compound; system; theory; remark; result
clean anatase TiO2(101) surface; Xe atom (no bond to the surface) of reacted XeF2 (split into Xe (with no bond to the surface) and 2 × F (on Ti)), 0.86 nm⁻² coverage; r2SCAN on r2SCAN+rVV10 geometries; other products may be lower; "ground-state Bader charge of Xe 0.02 e; QTAIM charge of Xe in the presence of the core hole, including the hole's charge 0.98 e; increase in the adsorbate's Bader electron population with the core hole (an overestimate of the charge transfer) 0.11"
vitreous GeS2; one Xe atom, at rest in the deepest energy well of a single cell, centered 2.87 Å from the closest atom of the undisturbed matrix, with a closest contact of 3.55 Å between Xe and S; r2SCAN+rVV10; a learned potential made the glass; "net atomic charge on Xe (Bader) 0.02 e; max. glass-atom displacement 0.82 Å; strain energy stored in the glass 0.23 eV"